Calculated properties

When a neutral Se vacancy defect (site 3 of 3) in monoclinic Pb3Se2Te (space group P2/m) (24-site supercell) is calculated with HSE06, the calculated widest gap near the Fermi level is 0.549 eV and the calculated gap between filled and empty levels is 0.000 eV.
When the tetragonal Sr3Ca4Zn (110) surface (space group P4/mmm) (13.7-Å-thick slab) is calculated with PET-MAD-S 1.6 (machine-learned potential), the surface energy is 0.45 J/m2.
When B19 MoPt is calculated with PBEsol, the volume is 14.9 Å³/atom.
When triclinic Nb2PdS4 (space group P-1) is calculated with HSE06, the calculated band gap is 0.00 eV.
When a Hg atom occupying a Ga lattice site (12-fold site) in monoclinic Ca3Zn2Ga9 (space group C2/m) (1 in every 18 substituted) is calculated with r2SCAN, the substitution energy is 0.04 eV.
When the cubic Pd2AgSb (110) surface (space group Fm-3m) (6.8-Å-thick slab) is calculated with r2SCAN+SOC, the surface energy is 0.88 J/m2.
When orthorhombic NaCd7O8 (space group Fmmm) (small pair separation) is calculated with SevenNet-0 (machine-learned potential), the interaction energy of the pair (negative for attraction) is 0.633 eV.
When a Fe atom occupying a Mo lattice site (next to 12 Al) in monoclinic TiMo2Al8 (space group Cm) (1 in every 10 substituted) is calculated with HSE06, the density of states within about 0.4 eV of the Fermi level is 0.302 states/eV per atom, the spin polarisation near the Fermi level is 2.00 %, the net spin moment of the cell is 2.406 μB and the largest spin moment on one atom is 2.767 μB.
We ran r2SCAN+SOC on the orthorhombic TaIr (001) surface (space group Pmma) (9.6-Å-thick slab) (remark: doubtful: it includes the strain energy of another functional's geometry) and found that its surface energy is 2.45 J/m2.
When a neutral S vacancy (next to 1 W and 2 Zr) in Zr2WMoS8 (space group Pmm2) (24-atom cell) is calculated with r2SCAN+D3(BJ), the density of states within about 0.4 eV of the Fermi level is 0.437 states/eV per atom.
When La substituting for Ba in BaPbSn2O6 (space group Pmm2) (1 in 4) is calculated with PET-OMat-S (machine-learned potential), the substitution energy is -1.72 eV.
We ran r2SCAN on rhombohedral Nb2WMo4 (space group R3m) and found that its lattice constant a is 4.512 Å and its lattice constant c is 19.36 Å.
When rhombohedral In5N3P2 (space group R3m) is calculated with HSE06, the density of states within about 0.4 eV of the Fermi level is 0.059 states/eV per atom.
When the neutral Hg self-interstitial in monoclinic ordered Hg0.375Zn0.625S0.5Te0.5 (space group Pm) (32-site supercell) is calculated with HSE06, the calculated gap between filled and empty levels is 0.000 eV.
Experiment gives undoped ZnTiO3 (R-3) a band gap of 3.1 eV. When a Ni atom occupying a Zn lattice site in ecandrewsite (zinc metatitanate) (1 in every 8 substituted) is calculated with PBEsol, the calculated widest gap near the Fermi level is 1.390 eV and the calculated gap between filled and empty levels is 1.390 eV.
We ran HSE06 on the trigonal Ta2NbC3 (10-10) surface (space group P-3m1) (10.9-Å-thick slab) and found that its density of states within about 0.2 eV of the Fermi level is 0.234 states/eV per atom.
When an In atom occupying a Ti lattice site in monoclinic ordered Hf0.5Ti0.5Se1.5Te0.5 (space group P21/m) (1 in every 4 substituted) is calculated with r2SCAN+D3(BJ) (remark: doubtful: the average over energy may be far from the value at the Fermi level itself, and can even change the other way), the density of states within about 0.4 eV of the Fermi level is 0.257 states/eV per atom.
When orthorhombic ScInGa2O6 (space group Imm2) is calculated with r2SCAN, the electron effective mass is 0.30 m_e.
When a neutral Cd antisite on the Cu site in orthorhombic Cu2CdGeS2Te2 (space group Fmm2) (32-site supercell) is calculated with PBEsol+D3(BJ), the calculated gap between filled and empty levels is 0.000 eV.
When a neutral In vacancy (site 2 of 2) in In3GaSb4 (space group C2) (24-atom cell, from the pure elements) is calculated with r2SCAN+SOC (remark: doubtful: it includes the strain energy of another functional's geometry), the formation energy is 0.70 eV.
When the monoclinic Rb2ZrCl4Br2 (010) surface (space group C2/m) (3.6-Å-thick slab) is calculated with rev-vdW-DF2, the ionization potential is 6.87 eV.
We ran PBEsol+DMFT on a neutral vanadium antisite on the Nb site (site 1 of 2) in orthorhombic Nb2WVS8 (space group Pmm2) (24-site supercell) and found that its largest lasting moment of a d shell in the paramagnet is 0.909 μB and its largest instantaneous moment of a d shell is 1.955 μB.
When monoclinic Ca2LaTaO6 (space group Pc) is calculated with RS-DDH, the calculated widest gap near the Fermi level is 6.467 eV and the calculated gap between filled and empty levels is 6.467 eV.
When Al3AsSb2 (space group P63mc) is calculated with PBEsol, the bulk modulus is 58 GPa.